Calculated properties

GdPbF5 (No. 15)
functional: DFT-r2SCAN
Pb 6s orbital occupancy per atom: 1.9
occupied Pb 6s band centre relative to the VBM: -4.04 eV
Pb 6p orbital occupancy per atom: 0.6
occupied Pb 6p band centre relative to the VBM: -3.04 eV
Gd 5d orbital occupancy per atom: 1.0
occupied Gd 5d band centre relative to the VBM: -2.99 eV

PdSbAs (No. 198)
functional: DFT-r2SCAN
DOS at E_F: 0.25 per eV per atom

Ga20Mo4Te (No. 87)
functional: DFT-r2SCAN
average Bader charge of Mo: 0.09 e
average Bader charge of Ga: 0.02 e
average Bader charge of Te: -0.78 e

P2TeSe6 (No. 146)
functional: r²SCAN+rVV10
Te-site V_zz: 3.26 ×10²¹ V/m²
electric field gradient asymmetry η at the tellurium nucleus: 0.00

C12H16N6O20Zn (No. 2)
functional: DFT-HSE06
calculated E_g^dir: 2.76 eV
calculated band gap including spin-orbit coupling: 2.72 eV

Cu7LaO12 (No. 204)
functional: DFT-HSE06
calculated E_g^dir: 1.94 eV

Cu2Ni3Ge (No. 65)
functional: DFT-r2SCAN
Cu-site V_zz: -1.78 ×10²¹ V/m²
electric field gradient asymmetry η at the copper nucleus: 0.29
size of the Cu NMR quadrupolar coupling C_Q: 9.49 MHz
highest pure quadrupole resonance frequency of copper: 4.81 MHz
Ge-site V_zz: 2.42 ×10²¹ V/m²
electric field gradient asymmetry η at the germanium nucleus: 0.99

C6H15ClN2O (No. 4)
functional: r²SCAN+rVV10
stiffness matrix element C11: 36.0 GPa
stiffness matrix element C12: 18.2 GPa
stiffness matrix element C13: 5.3 GPa
stiffness matrix element C22: 23.3 GPa
stiffness matrix element C23: 5.2 GPa
stiffness matrix element C33: 18.5 GPa

GaPt5Mg4 (No. 123)
functional: DFT-r2SCAN
G: 58.9 GPa
Young modulus: 156 GPa
ν: 0.32
mass per unit volume: 12.4 g/cc
B: 145 GPa
elastic anisotropy (universal index): 0.73

Sn3Se2S2 (No. 12)
functional: r²SCAN+SOC
spin-orbit-induced spin splitting in the valence band: 0.00 meV
valence-band spin-splitting coefficient α: 0.00 eV Å
SOC-induced conduction-band spin splitting: 0.00 meV
spin-splitting coefficient α_CB: 0.00 eV Å

Zn11RhCa (No. 12)
functional: DFT-r2SCAN
ρλ product along the least favorable axis: 16.7 ×10⁻¹⁶ Ω m²

RhDyGe2 (No. 71)
functional: DFT-r2SCAN
real relative permittivity (n² − k²) at 633 nm: 5.0
imaginary part of the dielectric constant at a wavelength of 633 nm: 16

AuCuCaSr (No. 38)
functional: DFT-r2SCAN
formation enthalpy: -0.45 eV per atom

Ag3GeO4 (No. 218)
functional: DFT-r2SCAN
magnetic moment on the silver atom: 0.16 μ_B
magnetic moment on the oxygen atom: 0.12 μ_B

Hf2NbFe (P4/mmm)
functional: DFT-r2SCAN
Hf-site V_zz: 2.36 ×10²¹ V/m²
electric field gradient asymmetry η at the hafnium nucleus: 0.00
size of the Hf NMR quadrupolar coupling C_Q: 192 MHz
highest pure quadrupole resonance frequency of hafnium: 41.2 MHz
Nb-site V_zz: -0.15 ×10²¹ V/m²
electric field gradient asymmetry η at the niobium nucleus: 0.00

GaIn2Sr (No. 38)
functional: DFT-r2SCAN
unscreened plasma energy of the conduction electrons: 4.03 eV
minimum unscreened plasma energy over polarizations: 3.61 eV
lowest bulk plasmon energy: 11.50 eV
plasmonic quality factor −ε_1/ε_2 at 633 nm: 0.16
solar absorptance α_s (opaque): 34 %
daylight transmittance of a 10 nm film: 15 %

CaBr2·6H2O (No. 150)
functional: DFT-HSE06
calculated E_g^dir: 5.37 eV
calculated band gap including spin-orbit coupling: 5.33 eV

Sc5Rh4Si6 (Immm)
functional: DFT-r2SCAN
mean interband ε″ (800–2500 nm): 26

Zr6AuSb2 (P-62m)
functional: DFT-r2SCAN
colour parameter L*: 78
CIELAB red-green coordinate a*: 0.00
CIELAB yellow-blue coordinate b*: 4
chroma (C*_ab): 4

C9H11N3S2 (P-1)
functional: DFT-r2SCAN
r²SCAN energy gap without spin-orbit interaction: 2.37 eV

C9H10N4S2 (P-1)
functional: r²SCAN+rVV10 shifted to the HSE06 gap
refractive index extrapolated to infinite wavelength: 1.82
high-frequency dielectric constant ε_∞: 3.33
refractive index at 589 nm: 1.87
long-wavelength refractive-index anisotropy: 0.191
589 nm birefringence: 0.207
Abbe no.: 24

W2AlTlO8 (No. 164)
functional: DFT-r2SCAN
Tl 6s orbital occupancy per atom: 1.9
occupied Tl 6s band centre relative to the VBM: -1.62 eV
Tl 6p orbital occupancy per atom: 0.4
occupied Tl 6p band centre relative to the VBM: -2.42 eV
Al 3p orbital occupancy per atom: 0.6
occupied Al 3p band centre relative to the VBM: -4.54 eV

Fe12Dy2P7 (No. 6)
functional: DFT-r2SCAN
formation enthalpy: -0.57 eV per atom

Pa3LiCs3Se8 (No. 166)
functional: r²SCAN+rVV10
Pa spin moment magnitude (with SOC): 0.86 μ_B
total spin magnetic moment with spin-orbit coupling: 2.78 μB per formula unit

MgHfAuZn (F-43m)
functional: DFT-r2SCAN
real relative permittivity (n² − k²) at 633 nm: -4.6
imaginary part of the dielectric constant at a wavelength of 633 nm: 13

IrLaSr2O6 (No. 12)
functional: DFT-r2SCAN
net magnetic moment μ: 0.00 μ_B/atom

Pt2IrRh (No. 99)
functional: DFT-r2SCAN
average atomic basin volume of rhodium from Bader analysis: 13.1 Å^3
average atomic basin volume of iridium from Bader analysis: 14.5 Å^3
average atomic basin volume of platinum from Bader analysis: 15.5 Å^3

Np2CmO6 (No. 164)
functional: DFT-HSE06
calculated E_g^dir: 0.73 eV

In9Zr2 (No. 164)
functional: DFT-r2SCAN
formation enthalpy: -0.24 eV per atom

SnCaBa (No. 62)
functional: DFT-r2SCAN
Ba-site V_zz: 6.56 ×10²¹ V/m²
electric field gradient asymmetry η at the barium nucleus: 0.36
size of the Ba NMR quadrupolar coupling C_Q: 37.4 MHz
highest pure quadrupole resonance frequency of barium: 19.1 MHz
Ca-site V_zz: -0.37 ×10²¹ V/m²
electric field gradient asymmetry η at the calcium nucleus: 0.77

Ag2Pd6P (No. 225)
functional: DFT-r2SCAN
real relative permittivity (n² − k²) at 633 nm: -7.0
imaginary part of the dielectric constant at a wavelength of 633 nm: 14

Zn6Ag2Pd (No. 189)
functional: DFT-r2SCAN
DOS at E_F: 0.34 per eV per atom